First-principles data

compound, space group, functional, ΔH_f [eV/atom]
SrPd₂Bi₃, "C2/m, #12", r2SCAN+rVV10, -0.4
RbNa₂Hg₂Br₇, "Imm2, #44", r2SCAN+rVV10, -1.2
Ca₂Cu₃AgGe₄, "P4̄m2, #115", r2SCAN, -0.3
Cu₅As, "Cmmm, #65", r2SCAN, 0.0
SrIrSi, "P2₁3, #198", r2SCAN, -0.8
Sr₂PdCuAs₄, "Amm2, #38", r2SCAN, -0.8
CeMgTeO₆, "P3̄1c, #163", r2SCAN, -2.4
MnPd₂Ag, "P4/mmm, #123", r2SCAN, -0.3